We ran r²SCAN+U+rVV10 on vanadium(III) chloride in #2 (T = 600 K) and found that its phonon thermal conductivity in the a direction inside one 100 nm grain is 2.4 W/(m K), its single-grain lattice thermal conductivity κ_l (b axis, 100 nm grain) is 2.3 W/(m K) and its intragrain lattice thermal conductivity along c for a grain size of 100 nm is 0.90 W/(m K).